Simulation summary

At the PBEsol level, the (101) surface of Zn2GeTe4 (I-42m) (5.3 Å film) shows an ionization energy of 5.25 eV.

At the HSE12 level, the (110) face of CaV2O6 (C2/c) (film thickness 14.0 Å) shows an ionization energy of 8.21 eV.

According to MGGAC, the (010) face of LiMgInO3 (Imm2) (film thickness 10.7 Å) has an ionization energy of 5.82 eV.

At the r²SCAN+SOC level, the (110) face of fluorite-type HgF2 (film thickness 3.9 Å) shows an ionization energy of 7.75 eV.

According to HSE06, the (010) face of NaSnF2Br (P21/m) (film thickness 4.0 Å) has an ionization energy of 6.58 eV.

At the PBEsol level, a slab model of the (110) surface of PbZrF6 (≈9 Å thick, F → H substitution at the outermost F sites) shows an ionization energy of 6.00 eV.

According to MVS, the (110) face of K2NaIrH6 (Fm-3m) (film thickness 11.3 Å) has an ionization energy of 4.54 eV.

At the sX-LDA level, the (110) surface of In2AsBi (I-42d) (6.9 Å film) shows an ionization energy of 4.78 eV.

According to LDA, a sheet of ScTeI (Pmmn) (1 layer) has an ionization energy of 5.35 eV.

At the PBEsol level, the (010) face of Ba2MgAl2As4 (C2/m) (film thickness 4.0 Å) shows an ionization energy of 3.69 eV.

At the PBEsol level, the (100) face of α-ThCl4 (film thickness 9.7 Å) shows an ionization energy of 8.19 eV.

At the PBEsol level, the (100) surface of Cs2MoOCl5 (I4mm) (3.6 Å film) shows an ionization energy of 5.17 eV.

According to PBEsol, the (11-20) surface of MgCd2Hg2Te5 (R3m) (4.6 Å film) has an ionization energy of 5.30 eV.

At the PBEsol level, the (100) face of Sr2CuGe2O7 (P-421m) (film thickness 8.3 Å) shows an ionization energy of 4.43 eV.

According to HISS+SOC, the (010) surface of HgZn4S2Te3 (Cm) (4.1 Å film) has an ionization energy of 6.33 eV.

According to HISS, the (100) face of Cu2InAlTe4 (I-42m) (film thickness 15.2 Å) has an ionization energy of 5.13 eV.

According to PBEsol, the (11-20) surface of Al5PAsSb3 (R3m) (8.4 Å film) has an ionization energy of 5.08 eV.

At the HSE06 level, the (100) face of MgGa2GeN4 (I-42m) (film thickness 11.4 Å) shows an ionization energy of 6.58 eV.

At the HISS level, the (10-10) face of VMoF6 (R-3) (film thickness 7.4 Å) shows an ionization energy of 8.49 eV.

At the r²SCAN+D3(BJ) level, a 2D sheet of MgTe (R-3m) (thickness of 2 layers) shows an ionization energy of 6.02 eV.

According to PBEsol, the (010) surface of Sr2ScNbO6 (P21/c) (11.4 Å film) has an ionization energy of 5.89 eV.

According to BEEF-vdW, the (11-20) face of BaZnSi (P63/mmc) (film thickness 4.3 Å) has an ionization energy of 2.98 eV.

According to r2SCAN, the (11-20) face of CaZrP2 (R3m) (film thickness 5.7 Å) has an ionization energy of 4.02 eV.

According to HSE06, the (010) face of Lu2S2Te (Immm) (film thickness 10.4 Å) has an ionization energy of 6.09 eV.

According to PBEsol, a slab model of the (11-20) surface of ordered Mg0.25Zn0.75Te (≈11 Å thick, Te → S substitution at the outermost Te sites) has an ionization energy of 5.39 eV.

According to HISS+SOC, the (010) face of cotunnite HfO2 (film thickness 9.9 Å) has an ionization energy of 9.21 eV.

According to TASK, the (001) face of WSi2O6 (C2/c) (film thickness 4.8 Å) has an ionization energy of 5.20 eV.

At the LDA level, the (010) face of MgZn3SSe3 (Cm) (film thickness 4.0 Å) shows an ionization energy of 6.40 eV.

According to PBEsol, a slab model of the (11-20) surface of ordered Ba0.8Ca0.2Te (~10 Å thick ({110} of the parent cubic lattice), outermost Ba replaced by Pb) has an ionization energy of 5.04 eV.

According to vdW-DF2, a 2D sheet of AsP (P21/m) (thickness of 3 layers) has an ionization energy of 5.21 eV.

At the PBEsol level, the (10-11) face of Na2ThAs2 (P-3m1) (film thickness 17.2 Å) shows an ionization energy of 4.35 eV.

At the HSE06 level, the (010) face of YTaIr2Sb2 (Pmn21) (film thickness 9.0 Å) shows an ionization energy of 3.47 eV.